DFT results

| formula | symmetry | theory | result |
|---|---|---|---|
| Ca2PBr | R-3m | r2SCAN+rVV10 | bulk modulus 40 GPa |
| AlCsF₄ | P6̄2m | DFT-r2SCAN | r2SCAN gap without the coupling 8.07 eV |